Task: estimate the DFT (r2SCAN) result for As<sub>2</sub>GdNi<sub>4</sub> (P4<sub>2</sub>/mnm, no. 136).
Answer: ΔH<sub>f</sub> -0.6 eV per atom

Task: estimate the r2SCAN+rVV10 result for BaSrHf2O6 (I-42m).
Answer: net magnetic moment μ 0.0 μB per atom